Simulation summary

gas-phase dissociative electron attachment e⁻ + Ir(acac)(cod) → Ir(cod) + acac⁻, acac: acetylacetonato, cod: 1,5-cyclooctadiene; B2GP-PLYP-D3(BJ)//ωB97X-D3(BJ) (remark: not checked against measurements); thermodynamic energy threshold E_thr at 0 K 2.52 eV
the gas-phase dissociative ionization e⁻ + SiMe3(OPh) → SiMe2(OPh)⁺ + CH3 + 2 e⁻; PBE0-D3(BJ)//ωB97X-D3(BJ) (remark: not checked against measurements); thermodynamic energy threshold E_thr at 0 K 9.94 eV
gas-phase dissociative ionization e⁻ + Rh(acac)(CO) → Rh(acac) + CO⁺ + 2 e⁻, acac: acetylacetonato; r²SCAN-D4//ωB97X-D3(BJ) (remark: not checked against measurements; a ground state's spin is unsure); thermodynamic energy threshold E_thr at 0 K 16.54 eV
the gas-phase dissociative ionization e⁻ + WSCl2 → WCl2⁺ + S + 2 e⁻; CCSD(T)//ωB97X-D3(BJ) (remark: not checked against measurements; a ground state's spin is unsure); thermodynamic energy threshold E_thr at 0 K 13.54 eV
gas-phase dissociative ionization e⁻ + WF5(NHtBu) → WF4(NHtBu) + F⁺ + 2 e⁻; B2GP-PLYP-D3(BJ)//ωB97X-D3(BJ) (remark: not checked against measurements); thermodynamic energy threshold E_thr at 0 K 21.79 eV
Fe(CO)3⁺ + Br + 2e⁻ channel in electron ionization of gaseous FeBr(CO)3; B2GP-PLYP-D3(BJ)//ωB97X-D3(BJ) (remark: not checked against measurements; a ground state's spin is unsure); thermodynamic energy threshold E_thr at 0 K 10.40 eV
gas-phase electron-impact dissociative ionization IrCl + e⁻ → Ir⁺ + Cl + 2e⁻; ωB97M-V//ωB97X-D3(BJ) (remark: not checked against measurements; a ground state's spin is unsure); thermodynamic energy threshold E_thr at 0 K 12.47 eV
gas-phase dissociative ionization e⁻ + CH2=CMeCOOMe → CH3C(CH2)CO2 + CH3⁺ + 2 e⁻, parent molecule: methyl methacrylate; CCSD(T)//ωB97X-D3(BJ); thermodynamic energy threshold E_thr at 0 K 13.53 eV
gas-phase ion-pair formation e⁻ + Mo(O)MeCl → MoMeCl⁺ + O⁻ + e⁻; CCSD(T)//ωB97X-D3(BJ) (remark: not checked against measurements; some of this molecule's thresholds have a large triples correction); thermodynamic energy threshold E_thr at 0 K 13.51 eV
the gas-phase ion-pair formation e⁻ + Si(NMe2)3(NEtMe) → Si(NMe2)2(NEtMe)⁺ + NMe2⁻ + e⁻; r²SCAN-D4//ωB97X-D3(BJ) (remark: not checked against measurements); thermodynamic energy threshold E_thr at 0 K 8.39 eV
gas-phase dissociative electron attachment e⁻ + SiH(NMe2)2 → SiH(NMe2) + NMe2⁻; ωB97M-V//ωB97X-D3(BJ) (remark: not checked against measurements); thermodynamic energy threshold E_thr at 0 K 1.60 eV
gas-phase dissociative electron attachment e⁻ + ZnEt(NCO) → Zn(NCO) + C2H5⁻; PBE0-D3(BJ)//ωB97X-D3(BJ) (remark: not checked against measurements); thermodynamic energy threshold E_thr at 0 K 3.33 eV
WSF + F⁺ + 2e⁻ channel in the electron ionization of gas-phase WSF2; ωB97M-V//ωB97X-D3(BJ) (remark: not checked against measurements); thermodynamic energy threshold E_thr at 0 K 23.55 eV
the gas-phase ion-pair formation e⁻ + AsOF3 → AsOF2⁺ + F⁻ + e⁻; r²SCAN-D4//ωB97X-D3(BJ) (remark: not checked against measurements); thermodynamic energy threshold E_thr at 0 K 11.95 eV
gas-phase dissociative electron attachment e⁻ + SeMe → Se⁻ + CH3; PBE0-D3(BJ)//ωB97X-D3(BJ) (remark: not checked against measurements); thermodynamic energy threshold E_thr at 0 K 0.74 eV
gas-phase dissociative electron attachment e⁻ + CoCp(CO)(N2) → CoCp(N2)⁻ + CO; ωB97M-V//ωB97X-D3(BJ) (remark: not checked against measurements; the double hybrid and the other functionals disagree; a ground state's spin is unsure; spin-contaminated); thermodynamic energy threshold E_thr at 0 K 0.57 eV
the gas-phase dissociative electron attachment e⁻ + TiCl3(OtBu) → TiCl2(OtBu) + Cl⁻; r²SCAN-D4//ωB97X-D3(BJ) (remark: not checked against measurements); thermodynamic energy threshold E_thr at 0 K 0.75 eV
gas-phase dissociative electron attachment e⁻ + InMe2(vinyl) → InMe(vinyl) + CH3⁻; r²SCAN-D4//ωB97X-D3(BJ) (remark: not checked against measurements); thermodynamic energy threshold E_thr at 0 K 2.56 eV
gas-phase dissociative electron attachment e⁻ + LaCl2(NHMe) → LaCl(NHMe) + Cl⁻; ωB97M-V//ωB97X-D3(BJ) (remark: not checked against measurements); thermodynamic energy threshold E_thr at 0 K 1.92 eV
gas-phase dissociative ionization e⁻ + LaCl2(OiPr) → LaCl(OiPr)⁺ + Cl + 2 e⁻; PBE0-D3(BJ)//ωB97X-D3(BJ) (remark: not checked against measurements); thermodynamic energy threshold E_thr at 0 K 10.44 eV
gas-phase dissociative electron attachment e⁻ + AlMe3(py) → AlMe2(py)⁻ + CH3, py: pyridine; PBE0-D3(BJ)//ωB97X-D3(BJ) (remark: not checked against measurements; a ground state's spin is unsure); thermodynamic energy threshold E_thr at 0 K 2.55 eV
gas-phase dissociative ionization e⁻ + SiH(OEt) → Si(OEt) + H⁺ + 2 e⁻; r²SCAN-D4//ωB97X-D3(BJ) (remark: not checked against measurements); thermodynamic energy threshold E_thr at 0 K 16.64 eV
H-loss channel forming IrHCl2⁻ in DEA to gaseous IrH2Cl2; PBE0-D3(BJ)//ωB97X-D3(BJ) (remark: not checked against measurements); thermodynamic energy threshold E_thr at 0 K -0.13 eV
Ru(OH)⁺ + F + 2e⁻ channel in electron ionization of gaseous RuF(OH); r²SCAN-D4//ωB97X-D3(BJ) (remark: not checked against measurements); thermodynamic energy threshold E_thr at 0 K 12.93 eV
gas-phase dissociative ionization e⁻ + SiH2(NEt2)2 → SiH2(NEt2)⁺ + NEt2 + 2 e⁻; r²SCAN-D4//ωB97X-D3(BJ) (remark: not checked against measurements); thermodynamic energy threshold E_thr at 0 K 9.80 eV
gas-phase dissociative electron attachment e⁻ + Al(C5Me5)Me2 → AlMe2 + C5Me5⁻; ωB97M-V//ωB97X-D3(BJ) (remark: not checked against measurements); thermodynamic energy threshold E_thr at 0 K 2.14 eV
ion-pair production in the gas phase (e + (CF3)2CHOH → CF3CH(CF2)OH⁺ + F⁻ + e), parent molecule: hexafluoroisopropanol; r²SCAN-D4//ωB97X-D3(BJ) (remark: not checked against measurements); thermodynamic energy threshold E_thr at 0 K 10.23 eV
the gas-phase dissociative electron attachment e⁻ + Rh(CNMe) → Rh⁻ + CNMe, CNMe: methyl isocyanide; r²SCAN-D4//ωB97X-D3(BJ) (remark: not checked against measurements; an atom's spin-orbit lowering may be too small); thermodynamic energy threshold E_thr at 0 K 1.32 eV
the gas-phase ion-pair formation e⁻ + Rh(SiH3) → Rh⁺ + SiH3⁻ + e⁻; CCSD(T)//ωB97X-D3(BJ) (remark: not checked against measurements; an atom's spin-orbit lowering may be too small); thermodynamic energy threshold E_thr at 0 K 8.91 eV
gas-phase dissociative ionization e⁻ + YCl2(NEtMe) → YCl(NEtMe) + Cl⁺ + 2 e⁻; B2GP-PLYP-D3(BJ)//ωB97X-D3(BJ) (remark: not checked against measurements); thermodynamic energy threshold E_thr at 0 K 18.25 eV
gas-phase dissociative electron attachment e⁻ + SiCl2(NEtMe) → SiCl2 + NEtMe⁻; B2GP-PLYP-D3(BJ)//ωB97X-D3(BJ) (remark: not checked against measurements); thermodynamic energy threshold E_thr at 0 K 1.75 eV
ion-pair production in the gas phase (e + TeCl(SH) → Te(SH)⁺ + Cl⁻ + e); ωB97M-V//ωB97X-D3(BJ) (remark: not checked against measurements; a ground state's spin is unsure); thermodynamic energy threshold E_thr at 0 K 7.53 eV